BaSrH4 (P4/mmm) / DFT-PBEsol / electron effective mass m* 0.48 m₀
PdNi2 (Immm) / LAK / net spin moment 0.67 Bohr magnetons per atom
yttrium monoaluminate (R-3c, #167), under biaxial strain of +1.5% in the (0001) plane / DFT-PBEsol / unit-cell edge length a 5.335 Å / length of lattice vector c 12.50 Å / D_calc 5.297 g cm⁻³ / avg. NN distance rNN 1.975 Å / d_min(O–first shell) 1.906 Å / longest O bond length in the first coordination shell 1.906 Å; vs observed: YAlO3 (orthorhombic, Pnma): density 5.35 g/cm³ (single crystal, undoped)
ordered Sn0.75Ge0.25O (Cm, #8) / DFT (LDA) (remark: doubtful: it includes the strain energy of another functional's geometry) / E_f -1.46 eV/atom
WMoO6 (Pmm2), -3% biaxial strain in the (001) plane / DFT-PBEsol / unit-cell edge length a 3.657 Å / cell parameter along the b axis 7.273 Å / length of lattice vector c 4.095 Å / D_calc 5.729 g cm⁻³ / avg. NN distance rNN 1.792 Å / d_min(W–first shell) 1.746 Å
SnSi2O6 (C2), +5.4% shear strain between [001] and [010] / PBE0@PBE / calculated direct gap Eg,dir 6.174 eV
TaWMo2P4 (Pmm2, #25), under biaxial strain of -1.6% in the (001) plane / revPBE+SOC / DOS within ~0.2 eV of EF 0.375 states/eV per atom
SrGdSi4N7 (P63mc, #186) / PBE+U / E_f -1.42 eV/atom
Cr4Hf2Si5 (Ibam) / DFT-PBE / largest atomic spin magnetic moment 0.000 μB
ordered GeS0.25Se0.75 (P21, #4) / GLLB-SC / electron effective mass m* 0.27 m₀
In2Ga5As7 (Cm, #8), Cm atomic arrangement with 48% mixed pairs / PET-MAD-S 1.6 (machine-learned potential) (remark: without LO-TO splitting) / highest-frequency Γ mode without LO–TO splitting 260 cm-1
cubic lutetium dihydride / PET-MAD-S 1.6 (machine-learned potential) / Hill-averaged shear modulus GH 88.44 GPa / modulus of elasticity (Hill average) 200.5 GPa / C11 194.8 GPa / C12 39.44 GPa / C44 96.45 GPa / polycrystalline Poisson's ratio ν (Hill average) 0.134
ZnRuP2 (R3m) / vdW-DF / DOS within ~0.2 eV of EF 0.766 states/eV per atom / average electron speed at the Fermi level 3.484 10⁵ m/s
PdNi3 (Cmmm), -0.5% uniaxial strain along [001] / MEAM (force field) / strain energy 0.204 meV atom⁻¹ / σ_uniaxial (tensile > 0) -1.087 GPa
NbWTi2O8 (Immm, #71) / vdW-DF-cx / DOS within ~0.4 eV of EF 0.513 states/eV per atom
W2S3Te (P3m1), -1.2% uniaxial strain along [1-100] / PBE+D3(BJ) / average lateral strain 0.195 %